DFT results

A neutral Cu interstitial in GaAl2P2As (P3m1) (24-atom cell, from the pure elements) was studied in PBE+D3(BJ) (remark: doubtful: it includes the strain energy of another functional's geometry), where its formation energy equals 2.05 eV.
Pt4GeSi (C2/m, no. 12) was studied in GGA-PBE, where its DOS near EF (about ±0.4 eV) equals 0.261 states/eV per atom.
AsPS3 (P21/c, no. 14) was studied in PBE+D3(BJ), where its a equals 4.140 Å, its lattice parameter b equals 9.398 Å and its lattice constant c equals 11.80 Å.
Within r²SCAN, HfZr2CN2(001) surface (Immm, no. 71) (thickness t = 9.8 Å) is found to have a DOS near EF (about ±0.2 eV) of 0.366 states/eV per atom.
Within DFT-LDA, a 2D sheet of HfSSe (C2/m, no. 12) (number of layers: 1) is found to have an IP of 5.91 eV.
GeSiO4(110) surface (C2221, no. 20) (thickness t = 15.0 Å) was studied in SCAN, where its EA equals 3.69 eV.
bcc Nb was studied in GGA-PBEsol, where its DOS near EF (about ±0.4 eV) equals 1.357 states/eV per atom.
Within GGA-PBE, CoNiSi4(100) surface (C2/m, no. 12) (thickness t = 12.4 Å) is found to have a calculated E_gap of 0.00 eV.
Within GGA-PBEsol, HfPt2Se5Te (Cm, no. 8) is found to have a bulk elastic modulus of 32 GPa.
Within r2SCAN+D3(BJ)-ATM, a neutral O interstitial in La2Cl3I3 (Amm2) (24-atom cell, from the pure elements) (remark: doubtful: it includes the strain energy of another functional's geometry) is found to have a formation energy of -0.13 eV.
A neutral Ga vacancy (4-fold site) in GaLuO3 (Cm, no. 8) (30-atom supercell, referenced to the pure elements) was studied in SevenNet-l3i5 (machine-learned potential), where its formation energy equals 7.82 eV.
Se incorporated on the I sublattice (site 2 of 2) in β-BiI (C2/m, no. 12) (1 in every 12 substituted) was studied in r2SCAN+D3(BJ) (remark: doubtful), where its energy of substitution equals 0.96 eV.